| Compound | System | Theory | Remark | Segregation energy from the same defect in bulk CoSi (negative if bound) [eV] |
|---|---|---|---|---|
| diffusion of the Co vacancy along the coincidence interface of B20 CoSi(001) with Ru(0001) | matched at 5:15 surface cells, rotated by 11.6°, Ru strained by 2.5% and -1.4% | RPBE | the same calculation in r2SCAN missed its lab check; an idealized interface; not relaxed in its magnetic state; the interface was relaxed in a higher electronic state | -0.64 |